First-principles data

With r²SCAN+rVV10//rev-vdW-DF2, we obtain for the dissociation of adsorbed CHOH into adsorbed HCO and H on the Ni/Si-terminated NiSi(111) surface (remark: not checked against measurements) a reaction energy with each species adsorbed separately of -1.28 eV. With LAK on r²SCAN geometries, we obtain for an O atom (bonded to 1 In and 2 Ga; to 2 In and 1 Ga without the defect; 2.68 Å from the defect) at interstitial H (charge -1; as H on metal; nearest metals Ga at 1.6 Å, Zn at 1.7 Å, Ga at 3.1 Å, Ga at 3.1 Å and Ga at 3.1 Å) in amorphous InGaZnO4 of low density (5.53 g/cm³) (remark: such values missed their lab check; a learned potential made the glass; usually not the lowest form at this charge) an electric quadrupole coupling constant C_Q of the O-17 nucleus of 3.92 MHz. With r²SCAN+rVV10, we obtain for GaN (wurtzite), Zn content 8.33% and Hf content 8.33% of cation sites ((0001) epitaxial film, 0% biaxial strain, alloy modeled by one Ga40Zn4Hf4N48 SQS) (remark: this method missed its lab check) an ordinary component of the high-frequency dielectric tensor, E ⊥ c of 5.66 and an optical dielectric constant along the c-axis of 5.88. With r²SCAN on r²SCAN+rVV10 geometries, we obtain for a P atom (in HP; bonded to H, and to O and 2 Ir of the surface) of reacted PH3 (split into HP (on Ir and O), OH (with O from the slab, with no bond to the surface) and H (on Ir)) on Ir(111)-(2×2) with 0.25 ML of O in fcc sites (areal coverage of 0.98 per square nanometer) (remark: other products may be lower) a ground-state partial charge on P from Bader analysis of 1.61 e, a Bader charge of P with the core hole (hole charge included) of 0.72 e and a number of electrons gained by the adsorbate on core-hole formation from Bader analysis, which overestimates the charge transfer of 1.35.